crystal  symmetry  case  theory  result
RbMnVBr6  P312  (11-20) surface, 6.7 Å film  r2SCAN meta-GGA  mean distance to the nearest neighbour 2.549 Å; distance between the film's outermost nuclei 6.144 Å; shortest distance between two atoms 2.368 Å
GdVO4  I41/amd  Ge substituting for O, 1 in 24  DFT (PBEsol)  lattice constant a 7.191 Å; lattice constant c 6.484 Å; mean distance from the doped site to its nearest neighbour 1.969 Å; change in volume per atom 3.088 %